DD-PBE0 on HSE06 geometries run on monoclinic HfO2 (P21/c, monoclinic), Ti–O complex (Ti(Hf)–O(i)), charge +1, spin 1/2, about C1 symmetry, nucleus: Hf with 8 O at 2.08 to 2.35 Å, 2.17 Å from the atom with the most spin finished: Voronoi spin population of the atom = -0.012 electrons
HSE06 run on HfSiO4 (I41/amd), Ti on Hf's site next to a vacancy of O, charge -1, spin 1/2, about Cs symmetry, nucleus: Si with 3 O at 1.68 to 1.69 Å, 3.37 Å from the atom with the most spin finished: Voronoi spin population of the atom = -0.013 electrons, s-orbital spin population in the atom's PAW sphere = -0.004 electrons, atomic p spin population ρp (PAW sphere) = -0.004 electrons
DD-PBE0 on HSE06 geometries run on 4H-SiC, Sc–F complex (Sc(Si)–F(i)), 4H polytype, charge +1, spin 1/2, on the quasi-cubic site of Si, about Cs symmetry, nucleus: Si with 4 C at 1.87 to 1.89 Å, 1.87 Å from the atom with the most spin, mean of 2 alike finished: Voronoi spin population of the atom = 0.000 electrons
HSE06 run on monoclinic ZrO2, N–Nb complex (N(O)–Nb(Zr)), charge -1, spin 1/2, on the O site with 4 Zr at a mean 2.21 Å, about C1 symmetry, nucleus: Nb with 6 O at 2.03 to 2.28 Å and 1 N at 2.04 Å, part of the defect and with the most spin finished: Voronoi spin population of the atom = 0.766 electrons, s-orbital spin population in the atom's PAW sphere = 0.005 electrons, atomic p spin population ρp (PAW sphere) = 0.007 electrons, d-orbital spin population in the atom's PAW sphere = 0.741 electrons
PBEsol on HSE06 geometries run on β-Ga2O3 (C2/m), Al on Ga's site next to Ti on Ga's site, charge 0, spin 1/2, on the Ga site with 6 O at a mean 2.00 Å and the Ga site with 6 O at a mean 2.00 Å, about C1 symmetry, nucleus: Ga with 4 O at 1.83 to 1.87 Å, 3.29 Å from the atom with the most spin finished: Voronoi spin population of the atom = 0.003 electrons
r2SCAN on HSE06 geometries run on cubic diamond (C), Be–vacancy complex (Be(C)–V(C)), charge -2, spin 1, about C3v symmetry, nucleus: C with 3 C at 1.51 to 1.52 Å, with the most spin, mean of 3 alike finished: Voronoi spin population of the atom = 0.481 electrons
DD-PBE0 on HSE06 geometries run on diamond cubic Si, interstitial Re (Re(i)), charge 0, spin 1/2, about D2 symmetry, nucleus: Si with 4 Si at 2.35 to 2.36 Å, 4.5 Å from the atom with the most spin, mean of 4 alike, the lower in axial coupling's size of 2 such finished: Voronoi spin population of the atom = 0.006 electrons
r2SCAN on HSE06 geometries run on zinc-blende InP (F-43m, cubic), substitutional Mn on the In site (Mn(In)), charge -1, spin 5/2, about Td symmetry, nucleus: P with 1 Mn at 2.48 Å and 3 In at 2.54 Å, 2.48 Å from the atom with the most spin, mean of 4 alike finished: Voronoi spin population of the atom = 0.027 electrons
r2SCAN on HSE06 geometries run on HfZrO4 (Pc), Al on Hf's site next to Ta on Hf's site, polar orthorhombic phase, Hf and Zr in alternate (001) planes, charge -1, spin 1/2, about C1 symmetry, nucleus: Hf with 7 O at 2.04 to 2.26 Å, 3.78 Å from the atom with the most spin finished: Voronoi spin population of the atom = 0.006 electrons
HSE06 run on zinc-blende Si0.5Ge0.5, substitutional Cr on the Si site (Cr(Si)), an ordered alloy, charge -1, spin 3/2, about C3v symmetry, nucleus: Ge with 3 Si at 2.37 to 2.40 Å and 1 Cr at 2.46 Å, 2.46 Å from the atom with the most spin, mean of 3 alike (remark: may be spin-contaminated) finished: Voronoi spin population of the atom = -0.137 electrons, s-orbital spin population in the atom's PAW sphere = -0.027 electrons, atomic p spin population ρp (PAW sphere) = -0.098 electrons, d-orbital spin population in the atom's PAW sphere = 0.012 electrons
PBEsol on HSE06 geometries run on rutile SnO2 (P42/mnm), In on Sn's site, charge 0, spin 1/2, about Cs symmetry, nucleus: Sn with 6 O at 2.06 to 2.08 Å, 4.78 Å from the atom with the most spin, mean of 2 alike finished: Voronoi spin population of the atom = -0.001 electrons